| crystal | symmetry | case | functional | remark | result |
|---|---|---|---|---|---|
| SnF₄ (001) | - | ligand transfer F* + SiHCl(CH3)2 → Cl* + SiHF(CH3)2, which hands Cl to a top Sn atom (originally bonded to 6 F), 1.65 nm² surface cell | r²SCAN+rVV10 | - | r(Cl-Sn) at the TS, bond formed 2.38 Å; r(Si-F) at the TS, bond formed 2.42 Å; Si-Cl separation at the saddle point (bond broken in the reaction) 2.55 Å; F-Sn separation at the saddle point (bond broken in the reaction) 2.03 Å; lower bound on the magnitude of the transition-state imaginary frequency 195 cm^-1 |
| Ir_1 on clean GaN(101̄0) | - | - | DFT (PBEsol) | the same calculation in r2SCAN+rVV10 missed its lab check on metal adatoms | E_b of the adatom relative to the free atom (negative = bound) -4.204 eV |
| gaseous Si(OH) | - | name: hydroxosilicon | r²SCAN-D4//ωB97X-D3(BJ) | not checked against measurements | vertical IE 7.19 eV; AIE 6.81 eV; vertical EA 0.49 eV; AEA 0.58 eV; VDE of the anion 0.69 eV |
| wurtzite Zn₀.₉₁₇Be₀.₀₈₃O, 180° domain wall, (101̄0) wall plane | - | zigzag inversion domain boundary (IDB*), single random configuration of 216 sites | r²SCAN+rVV10 | - | unit-cell edge a of a single domain 3.175 Å; lattice parameter c of a single domain 5.132 Å |
| hydroxylated β-Ga2O3(010), with 5.8 terminal OH and 5.8 bridging OH per nm² | - | surface O atom (bonded to H and Ga, and to Hf of the adsorbate; accepting an H bond from O; 0.7 Å below the adsorbate-free surface's top heavy atom) beside the adsorbed product of the step O-H* + Hf(NMe2)4 → O-Hf(NMe2)3* + HNMe2, coverage 0.73 per nm² | r²SCAN on r²SCAN+rVV10 geometries | the product may have lower forms | Bader atomic charge q(O) in the electronic ground state -1.30 e; Bader charge on O in the core-hole state, including the charge of the hole -0.83 e |
| decomposition of adsorbed CHCHCH to adsorbed C₂H₂ and adsorbed CH on the Cu(111) surface | - | - | rev-vdW-DF2 | not checked against measurements | ΔE_rxn (species adsorbed separately) 0.97 eV |
| V_OH defect (one H inside an O vacancy) in amorphous InGaZnO₄ | - | - | HSE06 (relaxed in HSE06) | a learned potential made the glass; not checked against measurements | site-to-site standard deviation of the H incorporation energy into the vacancy from H₂ gas, per H, q = 0 (empty) and q = +1 (filled), E_F at the CBM 0.35 eV; site-to-site standard deviation of the H incorporation energy into the vacancy from H₂ gas, per H, q = +2 (empty) and q = +1 (filled), E_F at the CBM 0.43 eV |
| gas-phase reaction WF6 + Si(OOH)(OSiH3)3 → W(OOSi(OSiH3)3)F5 + HF | - | second reactant: a molecular model of a hydroperoxide; surface modeled: silica | transition-state theory with Eckart tunneling on ωB97M-V//ωB97X-D3(BJ) | not checked against measurements | log₁₀ of the rate coefficient in cm³ molecule⁻¹ s⁻¹ at 100 °C in the high-pressure limit -26.5; log₁₀ of the rate coefficient in cm³ molecule⁻¹ s⁻¹ at 200 °C in the high-pressure limit -24.3; log₁₀ of the rate coefficient in cm³ molecule⁻¹ s⁻¹ at 300 °C in the high-pressure limit -22.9; log₁₀ of the rate coefficient in cm³ molecule⁻¹ s⁻¹ at 400 °C in the high-pressure limit -21.9 |
| methylated amorphous SiO₂ with 2.8 × 10¹⁴ Si-CH₃/cm² and 1.4 × 10¹⁴ OH/cm² (SiOCH model) | - | reaction O-H* + Ru(chd)(CO)3 → O-Ru(CO)3(chd·H)* (Ru(chd)(CO)3 = tricarbonyl(1,3-cyclohexadiene)ruthenium), 1.45 nm² supercell | optB88-vdW//r²SCAN+rVV10 | r2SCAN+rVV10 missed its lab check on barriers; one patch of a glass that a learned potential made; the slab may have a lower form | activation energy from the adsorbed state 1.22 eV; apparent activation energy relative to the separated reactants 0.37 eV |
| SrNb₄O₆ | P4/mmm, #123 | at the r2SCAN equilibrium geometry | r²SCAN with spin–orbit coupling | - | product of bulk resistivity and electron mean free path for current along a, with constant mean free path 17.9 ×10⁻¹⁶ Ω m²; ρλ along the c axis at constant λ 522 ×10⁻¹⁶ Ω m²; ρλ product (constant mean free path, from the direction-averaged conductivity) 26.4 ×10⁻¹⁶ Ω m² |
| bare α-Al2O3(0001) | - | ordered monolayer of the sulfonic acid C4H10O3S (R-SO3H → RSO3* + H*, R = butyl, H* on a surface anion), 3.41 molecules per nm², 2 per cell | rev-vdW-DF2 | - | number of gauche defects in the chains 0 per cell; ⟨N_bonds⟩ (molecule–surface) 1.5 per molecule; bond length ⟨r(O_mol–Al_surf)⟩ 1.83 Å |
| peroxide O-O dimer (self-trapped holes, defect charge +2) in amorphous Ga-Zn-O (1:2 Ga:Zn) | - | on atoms within a few Å of an O site at the VBM, initially bonded to Ga (1.82 Å), Zn (1.90 Å) and Zn (1.92 Å), E_F at the CBM, relative to the pristine film | HSE06 hybrid DFT | a learned potential made the glass; not checked against measurements, and a related check on crystals missed; one site in one model | formation energy in charge state +2 3.82 eV |
| the reaction Al(CH3)2* + ScI3* → Al(CH3)2I* + ScI2* on Al/Sc-terminated Al3Sc(111) | - | - | harmonic transition-state theory on optB88-vdW//rev-vdW-DF2 | the same calculation in rev-vdW-DF2 missed its lab check on barriers; the saddle is only one stage's, and another may be higher; the barrier may be too low, as DFT didn't follow the whole path; DFT didn't follow the whole path | log10 of the forward rate constant in s⁻¹ at 200 °C, per site at unit coverages 2.7; log10 of the forward rate constant in s⁻¹ at 300 °C, per site at unit coverages 4.6; log10 of the forward rate constant in s⁻¹ at 400 °C, per site at unit coverages 6.0; log10 of the reverse rate coefficient in s⁻¹ per surface site at 300 °C, for unit coverages of the reacting species 13.1 |
| polar orthorhombic (Pca21) ZrO2 with Gd on 12.5% of the cation sites and Ta on 12.5% of the cation sites | - | stress-free, one quasi-random Zr24Gd4Ta4O64 cell, uniform polarization reversal with the polar and spacer layers swapping roles | HSE06 on r²SCAN+rVV10 geometries | 4f levels left out | calculated band-gap energy (at the transition state) 5.37 eV |
| freestanding (111)-oriented monoclinic ZrO₂ (P21/c) thin film with a thickness of 3 cation layers | - | H₂O adsorbed on both faces, 4 per 49 Å² on each | r²SCAN on r²SCAN+rVV10 geometries | not checked against measurements | energy with respect to the bulk monoclinic (P21/c) phase and isolated H₂O at 0 K -102.5 meV per cation |
| monoclinic ZrO₂, space group P21/c, doped with barium (3.12% of cation sites) and containing 1.56% compensating oxygen vacancies | - | film constrained in plane to the (111) net of the polar phase, biaxially strained by +2%, own lowest-energy orientation, alloy modeled by one Zr₃₁BaO₆₃ SQS | r2SCAN meta-GGA | not checked against measurements | shortest cell edge in the pseudocubic setting 5.000 Å; length of the middle pseudocubic axis 5.178 Å; longest cell edge in the pseudocubic setting 5.362 Å |